TaN (space group No. 189), Au impurity, chemical-potential range limited by precipitation of the pure elements or by vacancies forming spontaneously, without other compounds as competing phases
functional: optB86b-vdW on r2SCAN geometries
remark: not checked against measurements; may not be converged with the cell's size; this route is in doubt
equilibrium Ea for interstitial diffusion from the ground-state site, Ta-rich: 7.40 eV
equilibrium Ea for interstitial diffusion from the ground-state site, N-rich: 10.08 eV